DFT results

[WC] AlGaSc2O6 (R3, no. 146): m_e* = 0.59 m_0
[LDA] MoPBr (R3m): calculated energy gap = 0.00 eV
[PBE] Sn2ZrHfO8 (I-4, no. 82): enthalpy of formation = -2.49 eV per atom
[PBEsol] InI (Cmcm, no. 63), (010) face, 12.4 Å slab: electron affinity (EA) = 3.25 eV